Calculated properties

When InGa2Te2Se [Cm] (-1.5% biaxial strain in the (001) plane) is calculated with rVV10, the lowest optical phonon frequency at Γ (imaginary shown as negative) is 31.90 cm^-1.
We ran HSE06 on ScZrZn [P4/nmm] and found that its lowest optical phonon frequency at Γ (imaginary shown as negative) is 99.10 cm^-1.
We ran PET-OMat-S (machine-learned potential) on wurtzite indium monoantimonide [P6₃mc] (+1.5% uniaxial strain along [0001]) and found that its lowest optical phonon frequency at Γ (imaginary shown as negative) is 30.62 cm^-1.
We ran HSE06 on Rh₃HfB [Pm3̄m] and found that its lowest optical phonon frequency at Γ (imaginary shown as negative) is 103.7 cm^-1.
We ran PET-MAD-S 1.6 (machine-learned potential) on Hf₂CAs [R3m] and found that its lowest optical phonon frequency at Γ (imaginary shown as negative) is 134.2 cm^-1.
When Ca₅B₃O₉F [Cm] is calculated with r²SCAN, the lowest optical phonon frequency at Γ (imaginary shown as negative) is 35.55 cm^-1, the average high-frequency dielectric constant is 2.787 and the mean long-wavelength refractive index is 1.669.
We ran HSE06 on Rb₂TeCl₂Br₄ [I4/m] and found that its lowest optical phonon frequency at Γ (imaginary shown as negative) is -25.07 cm^-1.
We ran r²SCAN on ordered Cd₀.₂₅Hg₀.₅Zn₀.₂₅Te [R3m] and found that its lowest optical phonon frequency at Γ (imaginary shown as negative) is 17.93 cm^-1 and its phonon thermal conductivity perpendicular to the c-axis at room temperature is 1.313 W/mK.
When In4AlGaP2As4 [Cm] is calculated with PBEsol, the lowest optical phonon frequency at Γ (imaginary shown as negative) is 41.13 cm^-1.
When ZrTiSnS6 [P3m1] (+2% uniaxial strain along [11-20], other dimensions held) is calculated with r2SCAN+D3(BJ), the lowest optical phonon frequency at Γ (imaginary shown as negative) is 21.75 cm^-1.
When AlCdNO [Pmc2₁] is calculated with r²SCAN, the lowest optical phonon frequency at Γ (imaginary shown as negative) is 70.36 cm^-1, the average high-frequency dielectric constant is 4.741 and the mean long-wavelength refractive index is 2.177.
When ZrIrZnIn [F-43m] (+2% uniaxial strain along [110], other dimensions held) is calculated with PBEsol, the lowest optical phonon frequency at Γ (imaginary shown as negative) is 88.15 cm^-1.
We ran SevenNet-l3i5 (machine-learned potential) on Al₂PdY [Cmcm] and found that its lowest optical phonon frequency at Γ (imaginary shown as negative) is 84.15 cm^-1.
When Pb₂S₃ [C2/m] is calculated with LDA, the lowest optical phonon frequency at Γ (imaginary shown as negative) is 37.84 cm^-1.
We ran PBEsol on ordered CdS₀.₅Te₀.₅ [Pmn2₁] (at 1.5 GPa) and found that its lowest optical phonon frequency at Γ (imaginary shown as negative) is 28.03 cm^-1.
We ran r2SCAN+D3(BJ) on CdI2-type silicon(IV) sulfide and found that its lowest optical phonon frequency at Γ (imaginary shown as negative) is 241.5 cm^-1.
When Ga₅N₂PSbAs [Cm] is calculated with r²SCAN, the lowest optical phonon frequency at Γ (imaginary shown as negative) is 57.64 cm^-1.
When Hf2V2CN2 [Imm2] is calculated with PBEsol, the lowest optical phonon frequency at Γ (imaginary shown as negative) is 125.4 cm^-1, the dimensionless electron–phonon coupling λel-ph is 0.591 and the electron mean free path λ (300 K) is 2.154 nm.
When BaSr2CaSe4 [P2/m] is calculated with rev-vdW-DF2, the lowest optical phonon frequency at Γ (imaginary shown as negative) is 61.26 cm^-1.
We ran HSE06 on HgZn4Te5 [I-4m2] (at 6 GPa) and found that its lowest optical phonon frequency at Γ (imaginary shown as negative) is 18.45 cm^-1.
We ran r²SCAN on BaZnMgTe3 [Cmcm] and found that its lowest optical phonon frequency at Γ (imaginary shown as negative) is -57.07 cm^-1.
When InGa4Sb2As3 [R3m] is calculated with r²SCAN, the lowest optical phonon frequency at Γ (imaginary shown as negative) is 30.88 cm^-1, the isotropic average of the lattice thermal conductivity tensor at room temperature is 11.60 W/mK, the phonon thermal conductivity perpendicular to the c-axis at room temperature is 13.94 W/mK and the average lattice thermal conductivity of the isotopically pure crystal at room temperature is 11.76 W/mK.
When CuIr₅ [P4/mmm] is calculated with PBEsol, the lowest optical phonon frequency at Γ (imaginary shown as negative) is 74.12 cm^-1, the 300 K lattice-scattering resistivity in the basal plane is 7.150 uOhm cm, the ρph(300 K) along c is 10.32 uOhm cm, the dimensionless electron–phonon coupling λel-ph is 0.349 and the electron mean free path λ (300 K) is 7.435 nm.
When SnZrCa₂N₄ [P2/m] (at 6 GPa) is calculated with HSE06, the lowest optical phonon frequency at Γ (imaginary shown as negative) is 114.2 cm^-1.
When PdFrSe₂ [Cmcm] is calculated with PBEsol, the lowest optical phonon frequency at Γ (imaginary shown as negative) is 10.30 cm^-1.
We ran Stillinger-Weber (force field) on ordered ZnS₀.₆Te₀.₄ [C2] (-1.5% uniaxial strain along [010]) and found that its lowest optical phonon frequency at Γ (imaginary shown as negative) is 105.0 cm^-1.
We ran r²SCAN on dialuminum triselenide [R3̄c] (on the lattice of Cr2Se3) and found that its lowest optical phonon frequency at Γ (imaginary shown as negative) is 117.0 cm^-1.
When CoAlO3 [R-3] is calculated with r²SCAN, the lowest optical phonon frequency at Γ (imaginary shown as negative) is 312.3 cm^-1.
When Lu₆TeO₁₂ [R3̄] is calculated with PBEsol, the lowest optical phonon frequency at Γ (imaginary shown as negative) is 84.42 cm^-1.
When PtS2Cl6 [P-1] is calculated with HSE06+D3(BJ), the lowest optical phonon frequency at Γ (imaginary shown as negative) is 54.35 cm^-1.
We ran PET-MAD-S 1.6 (machine-learned potential) on SiGe4C [P3m1] and found that its lowest optical phonon frequency at Γ (imaginary shown as negative) is 66.38 cm^-1.
We ran r²SCAN on Hg₆S₂SeTe₃ [P3m1] and found that its lowest optical phonon frequency at Γ (imaginary shown as negative) is 11.84 cm^-1.